Calculated properties

L12 VCo₃ was studied in HSEsol, where its density of states within about 0.4 eV of the Fermi level equals 0.363 states/eV per atom.
Ruthenium-site copper (next to 3 Pt and 9 Ru) in Ru₅Pt (P6̄2m, No. 189) (substitution level 1/30) was studied in GGA-PBEsol, where its density of states within about 0.4 eV of the Fermi level equals 0.945 states/eV per atom.
Within GGA-PBEsol, BaW₃Se₃ (P6₃/m, No. 176) (remark: doubtful) is found to have a density of states within about 0.4 eV of the Fermi level of 0.357 states/eV per atom.
Within HSE12s, Nb14VPt (P4/mmm) is found to have a density of states within about 0.4 eV of the Fermi level of 0.936 states/eV per atom.